(100)-oriented Ag4 Pd5 surface (I4/mmm, tetragonal), 12.6 Å film; HSE06 hybrid DFT (remark: doubtful: it includes the strain energy of another functional's geometry); specific surface energy 1.38 J/m²
CoCu2 (P-6m2), (11-20) surface, 6.2 Å film; DFT (PBEsol); specific surface energy 2.21 J/m²
(100)-oriented La1 Ni1 O4 Sr1 surface (I4mm, tetragonal), 5.7 Å film; HSE06 hybrid DFT (remark: doubtful: it includes the strain energy of another functional's geometry); specific surface energy 1.25 J/m²
(11-20)-oriented Al1 As1 Cd1 Se1 surface (R3m, rhombohedral), 4.1 Å film; r2SCAN meta-GGA; specific surface energy 0.45 J/m²